compound & space group & system & method & remark & result & expt. \\
\hline
MnB2TiO6 & R-3 & neutral Li interstitial, 40-atom cell & PBEsol+U & - & calculated widest gap near the Fermi level 1.950 eV; calculated gap between filled and empty levels 0.000 eV & - \\
wurtzite InN & P63mc & Re substituting for In, 1 in 24 & mTASK & doubtful: the moment doesn't fit the electron count, so bands are partly filled on this k-mesh & net spin moment of the cell 2.25 μB; largest spin moment on one atom 1.606 μB & - \\
TaWNb$_2$Si$_4$P$_4$ & I4mm, no. 107 & - & PBEsol & - & volume 14.6 Å³ per atom & - \\
Sr2Na4Se3S & Cm & - & PBEsol+D3(BJ) & - & mean electron effective mass 0.23 electron masses & - \\
Ta$_3$Zn$_2$N & P4$_1$32, no. 213 & Zr$_{\mathrm{Ta}}$, 1 out of 12 & PBEsol & - & substitution energy -0.27 eV & - \\
Pt$_3$Se$_4$Te$_2$ & Cm, no. 8 & isolated sheet, 2-layer-thick film & HISS+SOC & - & calculated smallest direct gap 0.698 eV & - \\
K$_2$Li$_2$HfSe$_4$ & C2/m, no. 12 & neutral V$_{\mathrm{Se}}$ (3-fold site), simulation box of 27 atoms & HSE06 & - & calculated widest gap near the Fermi level 1.999 eV; calculated gap between filled and empty levels 0.486 eV & - \\
RuCuAl2 & Fm-3m & - & PBEsol & - & bulk modulus 175 GPa & - \\
HfTi$_2$GeO$_8$ & Cm, no. 8 & In$_{\mathrm{Ti}}$ (5-fold site), 1 out of 6 & HSE06 & - & substitution energy 6.56 eV & - \\
SnPtO$_4$ & Cmmm, no. 65 & (100) slab, t$_{film}$ = 16.3 Å & PBEsol & - & work function 7.02 eV & - \\
MnCu$_3$Al$_4$ & P4/mmm, no. 123 & - & r²SCAN & - & density of states within about 0.4 eV of the Fermi level 0.273 states/eV per atom; spin polarisation near the Fermi level -16.81 %; largest spin moment on one atom 3.078 μB & - \\
SnSi$_5$C$_6$ & C222, no. 21 & N$_{\mathrm{C}}$ (next to 4 Si), 1 out of 12 & PBEsol & - & substitution energy -0.63 eV & - \\
Y$_2$ZrP$_3$ & I4/mmm, no. 139 & - & PET-OMat-S (machine-learned potential) & - & formation energy -1.54 eV per atom & - \\
Ag$_3$Cu$_4$ & I4/mmm, no. 139 & - & PBEsol & - & formation energy 0.05 eV per atom & - \\
MgPbSn$_4$Se$_6$ & P2/m, no. 10 & - & vdW-DF2 & - & calculated gap between filled and empty levels 0.019 eV & - \\
LaAu$_3$Ge & Cm, no. 8 & (010) slab, t$_{film}$ = 6.5 Å & PBEsol & - & surface energy 1.07 J/m² & - \\
Na$_2$PbGeSe$_4$ & Cm, no. 8 & neutral Pb$_{\mathrm{Se}}$ (site 2 of 3), 32-atom simulation cell, with respect to the elemental phases & TPSS & doubtful: it includes the strain energy of another functional's geometry & formation energy 2.34 eV & - \\
Fe$_2$Pt$_2$Cu$_3$Ni$_3$ & Pm, no. 6 & - & WC & - & net magnetic moment 0.72 μB per atom & - \\
CaIrNiP2 & I-4m2 & (100) surface, 5.9 Å film & PBEsol+DMFT & - & largest lasting moment of a d shell in the paramagnet 0.082 μB; largest instantaneous moment of a d shell 0.975 μB; mass enhancement of the quasiparticles 1.104 & - \\
RuIn3 & - & (100) film, about 7 Å thick, with Ga for the outermost In & LDA & - & work function 4.18 eV & - \\
Co$_2$Ni$_3$ & I4/mmm, no. 139 & - & PBEsol & doubtful: it relaxed to a cell whose proportions differ from the given one's by over 8% & volume 10.4 Å³ per atom & - \\
PdNi$_4$ & - & (100)-cut slab, t$_{film}$ ≈ 7 Å, surface ∥ parent {211}_cubic, outermost Ni → Fe & PBEsol & - & density of states within about 0.2 eV of the Fermi level 1.302 states/eV per atom; spin polarisation near the Fermi level -70.62 %; largest spin moment on one atom 2.952 μB & - \\
Ru$_2$NiCu & P4/mmm, no. 123 & Mn$_{\mathrm{Cu}}$, 1 out of 9 & WC & - & density of states within about 0.4 eV of the Fermi level 1.278 states/eV per atom; spin polarisation near the Fermi level -0.42 %; largest spin moment on one atom 2.655 μB & - \\
GeBi$_2$Te$_4$ & R-3m, no. 166 & - & evGW0@r²SCAN & - & calculated widest gap near the Fermi level 0.850 eV; calculated gap between filled and empty levels 0.850 eV & band gap 0.18 eV \\
MgBeSnPbP$_4$ & I-4, no. 82 & - & LDA & doubtful: it includes the strain energy of another functional's geometry & formation energy -0.15 eV per atom & - \\
wurtzite-derived Mg$_2$SbN$_3$ & - & (100) slab, t$_{film}$ = 15.4 Å & HSE12 & - & calculated band gap 3.13 eV & - \\
RuCoAl$_2$ & Cmmm, no. 65 & - & PBEsol & doubtful: it relaxed to a cell whose proportions differ from the given one's by over 8% & volume 12.3 Å³ per atom & - \\
Mg$_2$GaHg$_5$Te$_8$ & P1, no. 1 & near configuration & LDA & doubtful & net spin moment of the cell 0.001 μB & - \\
Zr$_2$CoNi$_3$Ge$_3$ & Amm2, no. 38 & - & HSE12s & - & density of states within about 0.4 eV of the Fermi level 0.434 states/eV per atom & - \\
montebrasite (LiHAlPO5) & - & Pb substitutional on Al (site 1 of 2), 1 out of 4 & r²SCAN & - & substitution energy 7.86 eV & - \\
Fr2AgInCl6 & Fm-3m, #225 & neutral Cl-site vacancy, 40-atom supercell & r²SCAN+D4 & doubtful: the moment doesn't fit the electron count, so bands are partly filled on this k-mesh & net spin moment of the cell 0.750 μB; largest spin moment on one atom 0.203 μB & - \\
LaZn$_3$Al & I4mm, no. 107 & (100) slab, t$_{film}$ = 6.5 Å & vdW-DF-cx & - & work function 3.08 eV & - \\